First-principles data

Calculations on the sublimation Al2(NEt2)2(tBu)2H2(s) → Al2(NEt2)2(tBu)2H2(g) (molecular crystal, space group P21/c, Z = 2 in the primitive cell, hypothetical structure based on the Ga analogue) with PBE0-D4//rev-vdW-DF2 (remark: the same calculation in rev-vdW-DF2 missed its lab check on differences between like compounds) yield an electronic energy change on sublimation (no vibrational terms) of 97.9 kJ/mol, a subl. enthalpy (298 K, ΔE_static − 2RT approximation) of 93.0 kJ/mol and a ΔE_disp (D4 part of the static sublimation energy) of 109.8 kJ/mol.
With r2SCAN-D4//rev-vdW-DF2, we obtain for the sublimation Al2(C7H13N2)2(Me)4(s) → Al2(C7H13N2)2(Me)4(g) (C7H13N2 has SMILES CC(C)[N-]C1=NCCC1) (molecular crystal, space group P21/c, 2 formula units per primitive cell) (remark: the same calculation in rev-vdW-DF2 missed its lab check on differences between like compounds) an electronic energy change on sublimation (no vibrational terms) of 132.0 kJ/mol, a molar sublimation enthalpy Δ_subH_m(298 K) of 126.9 kJ/mol and a ΔE_disp (D4 part of the static sublimation energy) of 84.4 kJ/mol.
Calculations on the sublimation 1/3 Al3(C4H9O)3Cl6(s) → AlC4Cl2H9O(g) (C4H9O has SMILES CCCC[O-]) (P-1 molecular crystal, primitive cell of 4 formula units, disorder represented by an ordered model) with r2SCAN+rVV10//rev-vdW-DF2 (remark: the same calculation in rev-vdW-DF2 missed its lab check on differences between like compounds) yield an electronic energy change on sublimation (no vibrational terms) of 230.2 kJ/mol and a subl. enthalpy (298 K, ΔE_static − 2RT approximation) of 225.2 kJ/mol.
Calculations on the sublimation 1/2 Al2(C7H17N2)2H4(s) → AlC7H19N2(g) (C7H17N2 has SMILES CN(C)CC(C)(C)C[NH-]) (molecular crystal, space group P21/c, Z = 2 in the primitive cell, hypothetical structure based on the Ga analogue) with r2SCAN-D4//rev-vdW-DF2 (remark: the same calculation in rev-vdW-DF2 missed its lab check on differences between like compounds) yield an electronic energy change on sublimation (no vibrational terms) of 111.7 kJ/mol and a subl. enthalpy (298 K, ΔE_static − 2RT approximation) of 106.8 kJ/mol.
Calculations on the sublimation 1/2 In2(C7H13N2)2(Me)4(s) → InC9H19N2(g) (C7H13N2 has SMILES CC(C)[N-]C1=NCCC1) (molecular crystal, space group P21/c, Z = 2 in the primitive cell, hypothetical structure based on the Al analogue) with rev-vdW-DF2 (remark: this method missed its lab check on differences between like compounds; the real compound may be bridged, and far less volatile; this functional's sublimation energies depend on the pseudopotentials) yield an electronic energy change on sublimation (no vibrational terms) of 111.4 kJ/mol and a subl. enthalpy (298 K, ΔE_static − 2RT approximation) of 106.4 kJ/mol.
With PBE0-D4//rev-vdW-DF2, we obtain for the sublimation Cu3(C5H7N2)3(s) → Cu3(C5H7N2)3(g) (C5H7N2 has SMILES Cc1cc(C)[n-]n1) (molecular crystal, space group P-1, 2 formula units per primitive cell) (remark: the same calculation in rev-vdW-DF2 missed its lab check on differences between like compounds) an electronic energy change on sublimation (no vibrational terms) of 184.9 kJ/mol, a subl. enthalpy (298 K, ΔE_static − 2RT approximation) of 179.9 kJ/mol and a ΔE_disp (D4 part of the static sublimation energy) of 194.5 kJ/mol.
With PBE0-D4//rev-vdW-DF2, we obtain for solid Co(C15H21Si) (C15H21Si has SMILES CC1=C(C)C(C[Si](C)(C)c2ccc[cH-]2)=C1C) (molecular crystal, sp. gr. P-1, Z(primitive) = 4) (remark: the same calculation in rev-vdW-DF2 missed its lab check on differences between like compounds) an electronic energy change on sublimation (no vibrational terms) of 89.2 kJ/mol, a subl. enthalpy (298 K, ΔE_static − 2RT approximation) of 84.3 kJ/mol and a ΔE_disp (D4 part of the static sublimation energy) of 99.7 kJ/mol.
Calculations on solid Mo(C4H7)(C5H5)(CO)2 (C4H7 has SMILES C=C([CH2-])C) (molecular crystal, space group P21/c, Z = 4 in the primitive cell, hypothetical structure based on the Cr analogue) with rev-vdW-DF2 (remark: this method missed its lab check on differences between like compounds; this functional's sublimation energies depend on the pseudopotentials) yield an electronic energy change on sublimation (no vibrational terms) of 101.3 kJ/mol, a subl. enthalpy (298 K, ΔE_static − 2RT approximation) of 96.3 kJ/mol, a cohesive energy of the crystal relative to unrelaxed molecules of 104.2 kJ/mol and an energy of the gas-phase optimised molecule relative to the isolated molecule in its crystal conformation of -2.9 kJ/mol.